* tetragonal Rb2PaI5Br (space group I4mm, No. 107): r2SCAN+rVV10 magnetic moment 0.00 μB/atom
* tetragonal Li2CmMo4PoO16 (space group P-4, No. 81): r2SCAN E_hull 41 meV/atom, cohesive energy (E_coh) 5.41 eV atom⁻¹, ρ 6.14 g/cm^3, total moment μ_tot 0.00 μB per formula unit, formation energy per atom including spin-orbit coupling -2.171 eV atom⁻¹